compound & system & method & remark & result \\
\hline
extra antimony atom in porous organosilicate glass (SiCOH) with a 2:3 methyl-to-Si ratio & charge state -1, E$_F$ at midgap, averaged over the lowest-energy site of each cell & DFT-r2SCAN & not checked against measurements; the glass is a bond-switching model & E$_{sol}$ (ref. bulk Sb) 3.64 eV; solution energy relative to a free Sb atom 1.10 eV \\
Sc–In pair (neutral atoms, isolated) & putative electronic ground state & scalar-relativistic r2SCAN & - & ΔE from the lowest to the next-lowest electronic configuration found at R = 1.6 Å 0.03 eV; ΔE from the lowest to the next-lowest electronic configuration found at R = 1.8 Å 0.23 eV; ΔE from the lowest to the next-lowest electronic configuration found at R = 2 Å 0.18 eV; ΔE from the lowest to the next-lowest electronic configuration found at R = 2.2 Å 0.01 eV; ΔE from the lowest to the next-lowest electronic configuration found at R = 2.4 Å 0.12 eV; ΔE from the lowest to the next-lowest electronic configuration found at R = 2.6 Å 0.27 eV \\